[r²SCAN] silver metaborate (AgBO2) [I-42d], absolute temperature 300 K: median free path (heat carriers) = 23 nm, median speed (heat carriers) = 3.3 km/s, median lifetime (heat carriers) = 12 ps
[r²SCAN] AlCaHSi [P3m1], absolute temperature 600 K: lattice thermal conductivity within one 100 nm grain (a) = 3.7 W/(m K), lattice thermal conductivity within one 100 nm grain (b) = 3.7 W/(m K), lattice thermal conductivity within one 100 nm grain (c) = 2.5 W/(m K)
[r2SCAN+U] CrCu2InO4 [P-3m1]: mean on site force constant (Cu) = 173 N/m, mean on site force constant (In) = 323 N/m, mean on site force constant (Cr) = 294 N/m, mean on site force constant (O) = 237 N/m
[r2SCAN+rVV10] MnGeS3 [P21/c], at 300 K: median speed (heat carriers along the best direction) = 2.3 km/s, median lifetime (heat carriers along the best direction) = 9.6 ps
[r²SCAN] Ba2HfO4 [I4/mmm]: mean on site force constant (Ba) = 102 N/m, mean on site force constant (Hf) = 365 N/m, mean on site force constant (O) = 143 N/m
[r2SCAN+U] Ni2ScSbO6 [R3], at 600 K: frequency below which heat is carried in 100 nm grains (50%) = 95 cm-1, frequency below which heat is carried in 100 nm grains (90%) = 218 cm-1
[r²SCAN] calcium ruthenium trioxide (CaRuO3) [Cmcm]: rms displacement along one axis at 298 K (Ca) = 0.073 Å, rms displacement along one axis at 298 K (Ru) = 0.052 Å, rms displacement along one axis at 298 K (O) = 0.071 Å
[r2SCAN+U] FeSO3 [Pnma] (remark: without LO-TO splitting): highest zone-center phonon = 968 cm-1
[r2SCAN + SOC] Ba2CaO6Pd3 [Fmmm], electron carriers: highest power factor over relaxation time (300 K) = 19 ×10¹⁰ W/(m K² s), highest power factor over relaxation time (600 K) = 19 ×10¹⁰ W/(m K² s), highest power factor over relaxation time (900 K) = 17 ×10¹⁰ W/(m K² s)
[r2SCAN + SOC] LiNSr [P42/mmc], hole transport (remark: The undoped crystal's own electrons and holes change the coefficient by 10 μV/K or more up to 10¹⁸ per cm³ at 600 K and up to 10¹⁹ at 900 K, and the second set's often at heavier doping and lower temperature too. Those values, of which some even have their sign reversed, hang on the gap, and on giving electrons and holes the same relaxation time. r2SCAN usually makes a gap too narrow. HSE06 gives these bands a gap of 1.14 eV): Seebeck coefficient at 300 K (doping 1e+18 per cm³) = 572 μV/K, Seebeck coefficient at 300 K (doping 1e+19 per cm³) = 374 μV/K, Seebeck coefficient at 300 K (doping 1e+20 per cm³) = 187 μV/K, Seebeck coefficient at 300 K (doping 1e+21 per cm³) = 56 μV/K
[r2SCAN+rVV10 and r2SCAN] Ba(OH)2·H2O [Pmc21] (remark: signs depend on the cell's orientation): piezoelectric strain coefficient (d15) = -5.9 pC/N, piezoelectric strain coefficient (d24) = -12.0 pC/N, piezoelectric strain coefficient (d31) = -2.6 pC/N, piezoelectric strain coefficient (d32) = -4.9 pC/N, piezoelectric strain coefficient (d33) = 11.2 pC/N
[r2SCAN + SOC] Rb2AgTaS4 [Fddd], holes: Seebeck coefficient at 900 K (doping 1e+18 per cm³) = 781 μV/K, Seebeck coefficient at 900 K (doping 1e+19 per cm³) = 582 μV/K, Seebeck coefficient at 900 K (doping 1e+20 per cm³) = 385 μV/K, Seebeck coefficient at 900 K (doping 1e+21 per cm³) = 192 μV/K
[r²SCAN] B4GaNa3O9 [P21/m], absolute temperature 300 K: lattice thermal conductivity (a) = 2.3 W/(m K), lattice thermal conductivity (b) = 3.4 W/(m K), lattice thermal conductivity (c) = 3.6 W/(m K)
[HSE06 + SOC] Ag2F7MgSc [Imm2], electron carriers: Seebeck coefficient at 300 K (doping 1e+18 per cm³) = -430 μV/K, Seebeck coefficient at 300 K (doping 1e+19 per cm³) = -237 μV/K, Seebeck coefficient at 300 K (doping 1e+20 per cm³) = -82 μV/K
[GGA-PBEsol] Fe2MnGa [P4/mmm]: plasma energy (carriers by spin, majority) = 3.5 eV, states at Fermi level (carriers by spin, majority) = 0.44 per eV per atom, electron phonon coupling lambda (carriers by spin, majority) = 0.31, transport electron phonon coupling (carriers by spin, majority) = 0.31, plasma energy (carriers by spin, minority) = 2.3 eV, states at Fermi level (carriers by spin, minority) = 0.30 per eV per atom
[r²SCAN] CoFe [Fd-3m], absolute temperature 600 K: median free path (heat carriers) = 18 nm, median speed (heat carriers) = 3.0 km/s, median lifetime (heat carriers) = 6.0 ps